Calculated properties

r²SCAN run on InAl2As3 (P3m1), -1% biaxial strain in the (0001) plane finished: average volume per atom = 24.3 Å³/atom
GGA-PBE run on MoWN2 (P3m1, trigonal) finished: average volume per atom = 10.2 Å³/atom
GGA-PBEsol run on SiSnGe2O8 (Cmmm, orthorhombic) finished: electron effective mass m* = 0.25 m0
PBE+U run on SrV2Si2O8 (P-3) finished: a = 5.382 Å, c = 7.953 Å
GGA-PBE run on B2NAs (P-4m2) finished: E_form = 0.11 eV/atom
CHGNet 0.3.0 (machine-learned potential) run on Cu2Ni2Ru (C2/m, monoclinic), -1.5% biaxial strain in the (100) plane finished: average volume per atom = 11.8 Å³/atom
r2SCAN+rVV10 run on GaInNSb (Pmm2, orthorhombic) (remark: doubtful: it includes the strain energy of another functional's geometry) finished: E_form = 0.02 eV/atom
PBE0 run on TiMgS3 (P4mm, tetragonal) finished: computed bandgap = 2.73 eV
GFN1-xTB (tight binding) run on PtRu11 (Pmm2, orthorhombic), +1.5% uniaxial strain along [100] finished: average volume per atom = 14.5 Å³/atom
GFN1-xTB (tight binding) run on IrRu3O8 (Cmmm, orthorhombic) finished: lowest zone-center optical phonon frequency (negative if imaginary) = 140.2 cm⁻¹
GGA-PBEsol run on HgAg (Pm-3m, cubic) finished: average DOS within approximately ±0.2 eV of the Fermi level = 0.281 states/eV per atom, ⟨vF⟩ = 12.93 10⁵ m/s, C11 = 91.66 GPa, C12 = 92.19 GPa, C44 = 37.35 GPa
r²SCAN run on NaCl-type ScP finished: DOS(EF) = 0.105 states/eV per atom, Hill-averaged shear modulus GH = 70.33 GPa, VRH Young's modulus = 171.8 GPa, C11 = 228.3 GPa, C12 = 39.76 GPa, C44 = 57.72 GPa
WC run on SrHfO3 (Imma), -1.5% biaxial strain in the (001) plane finished: average volume per atom = 13.2 Å³/atom
LDA run on GaInN2 (P-4m2, tetragonal) (remark: without LO-TO splitting) finished: top zone-centre optical mode = 630 cm⁻¹
rVV10 run on CrBr2 (C2/m, monoclinic), at 3 GPa (remark: not the ground state) finished: average volume per atom = 24.4 Å³/atom
GGA-PBEsol run on GaTe, 2D slab, +0.75% uniaxial strain along a shortest lattice vector finished: E_strain = 0.285 meV/atom, uniaxial membrane stress (negative in compression) = 0.431 N/m